DFT results

We ran DFT-PBE on substitutional As on the Se site (next to 2 Sn and 1 Zr) in SnZrS<sub>2</sub>Se<sub>2</sub> (Pm) (substituted fraction x = 1/8) (remark: doubtful: it includes the strain energy of another functional's geometry) and found that its substitution energy is 1.45 eV.
We ran DFT (r2SCAN) on W<sub>2</sub>VN<sub>3</sub> (P-6m2) and found that its density of states within about 0.4 eV of the Fermi level is 0.465 states/eV per atom.
When CaAu5 (F-43m) is calculated with PBE+D4, the density of states within about 0.4 eV of the Fermi level is 0.318 states/eV per atom.
When YSc3Al2N6 (Pmm2) is calculated with DFT-PBEsol (remark: doubtful), the electron effective mass is 0.28 electron masses.
We ran DFT-PBEsol on the (110) facet of AlHf<sub>3</sub>N (Cmcm) (9.5-Å-thick slab) and found that its work function is 3.51 eV.
When WMoSe3Te (P3m1) is calculated with hybrid DFT (HSE06), the computed widest gap near the Fermi level is 1.116 eV and the computed gap between filled and empty levels is 1.116 eV.
When BaSrAg4O4 (I-4m2) is calculated with MACE-MPA-0 (machine-learned potential) (remark: doubtful: the cell and its end members may not have kept one structure), the energy of mixing from BaAg2O2 and SrAg2O2 in the I41/amd structure is 8.171 meV/atom.
We ran PBE+D3(BJ) on F substituting for O (next to 1 Cd and 3 Sn) in CdSn2O3 (C2/m) (1 in 18) and found that its computed widest gap near the Fermi level is 1.101 eV and its computed gap between filled and empty levels is 0.000 eV.